{"compound": "Ca2ZnP2", "space_group": "P63/mmc", "method": "r2SCAN", "average volume per atom [Å³ per atom]": 22}
{"compound": "PdIrNb₂", "space_group": "P4/mmm, no. 123", "method": "r2SCAN", "CIELAB lightness L*": 82, "CIE 1976 a* coordinate": 1, "CIELAB yellow-blue coordinate b*": 3, "C* (CIELAB color)": 3}
{"compound": "PtCa₂Ge₂", "space_group": "C2/m, no. 12", "method": "r2SCAN", "PDOS(EF) of calcium 3d orbitals per eV per atom of Ca": 0.22, "PDOS(EF) of platinum 5d orbitals per eV per atom of Pt": 0.25, "PDOS(EF) of germanium 4s orbitals per eV per atom of Ge": 0.019, "PDOS(EF) of germanium 4p orbitals per eV per atom of Ge": 0.36}
{"compound": "La4CuAu", "space_group": "Pnma", "method": "r2SCAN", "number of electrons in occupied 5d states per La atom": 2.3, "normalized first moment of the occupied La 5d projected density of states about EF [eV]": -1.35, "number of electrons in occupied 4f states per La atom": 0.1, "normalized first moment of the occupied La 4f projected density of states about EF [eV]": -1.22, "number of electrons in occupied 3d states per Cu atom": 9.6, "normalized first moment of the occupied Cu 3d projected density of states about EF [eV]": -3.32}